We ran rev-vdW-DF2 on Si/Ti-terminated Ti5Si3(0001) with one Ti atom 3.8 Å below the surface replaced by Ga (remark: run without spin, though it may be magnetic) and found that its vertical position of Ga above the clean surface's outermost atoms is -3.80 Å, its Ga off-centering distance is 0.05 Å, its minimum Ga–Ti interatomic distance is 2.57 Å, its minimum Ga–Si interatomic distance is 2.63 Å, its atoms-in-molecules (AIM) charge of gallium is -0.09 e and its largest host-lattice atomic displacement u_max is 0.05 Å.